Calculated properties

Mg2GeSiN4 (I-4, #82) by DFT-PBEsol => mean electron mass 0.35 m_e
KAuCl4 (C2/c) by DFT-r2SCAN (remark: doubtful) => mean electron mass 6.55 m_e
wurtzite gallium monoarsenide (P63mc, #186) by DFT-HSE06 => mean electron mass 0.06 m_e; vs experimental value: GaAs (F-43m): electron mass 0.065 m_e (298 K)
BaSrS6 (C2), 1 + 1 superlattice by DFT-PBEsol => mean electron mass 0.85 m_e
SrMg2AsP (Cmme), 2 + 2 superlattice by DFT-r2SCAN => mean electron mass 0.29 m_e
Mg3ZnS2Te2 (Pmm2, #25) by DFT-r2SCAN => mean electron mass 0.25 m_e
gallium orthovanadate (P2/c, #13) by BEEF-vdW => mean electron mass 1.43 m_e
ordered ZnSe0.5S0.5 (P-4m2, #115), m/n superlattice, m = 4, n = 4 by r²SCAN+D3(BJ) => mean electron mass 0.16 m_e
SrMg2As2 (I4/mmm) by DFT-r2SCAN => mean electron mass 0.27 m_e
Ag2SiTeSe2 (Cmc21, #36) by DFT-r2SCAN => mean electron mass 0.13 m_e
Ti2Ru3BiSb (R3m, #160), m/n superlattice, m = 1, n = 1 by GLLB-SC (remark: doubtful) => mean electron mass 0.84 m_e
PbSnTeSe (Cm, #8) by rev-vdW-DF2 => mean electron mass 0.20 m_e
ZrGeO4 (I41/amd) by DFT-PBEsol => mean electron mass 0.57 m_e
Cs3Rb3TeSe5 (P31m, #157), m/n superlattice, m = 1, n = 1 by rMGGAC => mean electron mass 0.42 m_e
CsScCdS3 (Cmcm) by TPSS => mean electron mass 1.48 m_e
CdZn5Se3S3 (R3, #146), m/n superlattice, m = 1, n = 1 by DFT-PBEsol => mean electron mass 0.13 m_e
CsRbHfF4Br2 (P2/m, #10), m/n superlattice, m = 2, n = 2 by DFT-r2SCAN => mean electron mass 2.58 m_e
LaYAu2O4 (P-3m1, #164), m/n superlattice, m = 1, n = 1 by DFT-r2SCAN => mean electron mass 0.49 m_e
Mg2SnSiN4 (Pm, #6), m/n superlattice, m = 2, n = 2 by DFT-r2SCAN => mean electron mass 0.26 m_e
NaLiSc2S4 (P3m1, #156), m/n superlattice, m = 1, n = 1 by DFT-r2SCAN => mean electron mass 0.79 m_e
CsBaSb (P63/mmc, #194) by HSEsol => mean electron mass 0.26 m_e
CaMgZn2O2S2 (P3m1, #156), m/n superlattice, m = 1, n = 1 by DFT-r2SCAN => mean electron mass 0.30 m_e
ZnSnAsP (I212121, #24), m/n superlattice, m = 1, n = 1 by DFT-r2SCAN => mean electron mass 0.06 m_e
Cu2C2N2SeS (P3m1, #156), m/n superlattice, m = 2, n = 2 by DFT-PBEsol => mean electron mass 0.48 m_e